r2SCAN meta-GGA gives Fe2HfSc (space group Fm-3m) a net magnetic moment μ of 0.0 μ_B/atom. r2SCAN+U gives Ba4GdMn3O12 (space group R-3m) a net magnetic moment μ of 0.5 μ_B/atom. r2SCAN meta-GGA predicts that BSc6Te5 (space group C2/m) has a net magnetic moment μ of 0.0 μ_B/atom. r2SCAN+U gives BFeHKO9P2 (space group P21/c) a net magnetic moment μ of 0.0 μ_B/atom. r2SCAN meta-GGA predicts that Ag3IrO4 (space group P4122) has a net magnetic moment μ of 0.0 μ_B/atom. r2SCAN meta-GGA gives SrCrNiAs2 (space group I-4m2) a net magnetic moment μ of 0.4 μ_B/atom. r2SCAN meta-GGA gives Ti2FeCo (space group P4/mmm) a net magnetic moment μ of 0.3 μ_B/atom. r2SCAN meta-GGA predicts that AlTi5 (space group Cmmm) has a net magnetic moment μ of 0.0 μ_B/atom. r2SCAN meta-GGA gives AsNiPt5 (space group P4/mmm) a net magnetic moment μ of 0.0 μ_B/atom. r2SCAN meta-GGA gives Ge2Ti3Zr (space group I4mm) a net magnetic moment μ of 0.0 μ_B/atom. r2SCAN+U gives Ag4NiO6Te (space group P-1) a net magnetic moment μ of 0.2 μ_B/atom. r2SCAN meta-GGA gives Ca3Cu6O32P8 (space group P1) a net magnetic moment μ of 0.0 μ_B/atom. r2SCAN+rVV10 gives Fr2MnPo2 (space group Ibam) a net magnetic moment μ of 0.0 μ_B/atom. r2SCAN meta-GGA gives GaH2O6Pu (space group P-1) a net magnetic moment μ of 0.0 μ_B/atom. r2SCAN meta-GGA gives IrNi2Pd (space group R-3m) a net magnetic moment μ of 0.0 μ_B/atom. r2SCAN meta-GGA gives NiSc6Se2 (space group P-62m) a net magnetic moment μ of 0.1 μ_B/atom. r2SCAN+rVV10 gives Cl6RuTl (space group R-3m) a net magnetic moment μ of 0.0 μ_B/atom. r2SCAN meta-GGA gives LiAc3Ru2O9 (space group P-3m1) a net magnetic moment μ of 0.3 μ_B/atom. r2SCAN meta-GGA gives AgBi6O20P4 (space group P-1) a net magnetic moment μ of 0.0 μ_B/atom. r2SCAN meta-GGA predicts that Na3Pu2S6Ti (space group C2/m) has a net magnetic moment μ of 0.9 μ_B/atom. r2SCAN+rVV10 gives Ag2Cl8KOs (space group P-1) a net magnetic moment μ of 0.0 μ_B/atom. r2SCAN meta-GGA predicts that B4O8Pu (space group C2/c) has a net magnetic moment μ of 0.3 μ_B/atom. r2SCAN meta-GGA gives Ti2Se3 (space group R-3c) a net magnetic moment μ of 0.4 μ_B/atom. r2SCAN meta-GGA predicts that Fe2Si2Sr (space group Fddd) has a net magnetic moment μ of 0.0 μ_B/atom.